Calculations on P4/nmm LaOF(001) on Fm-3m CrN(100) with r2SCAN+rVV10 with HSE06 band edges yield a VBO (LaOF relative to CrN) of -2.45 eV and a CBO (LaOF relative to CrN) of 2.32 eV.